Computed values

compound & space group & theory & result \\
\hline
K2AlH5 & P4/mmm & DFT-LDA & elastic modulus C$_{33}$ 76.39 GPa; elastic modulus C$_{44}$ 20.91 GPa; ν$_H$ 0.206; longitudinal sound velocity v$_l$ (polycrystalline) 5.527 km s⁻¹; polycrystalline transverse sound velocity 3.364 km s⁻¹; Debye temperature Θ$_D$ from the average sound velocity 457.0 K \\
Ta$_4$C$_5$ & I4/m, no. 87 & DFT (PBEsol) & E$_{form}$ -0.2 eV/atom \\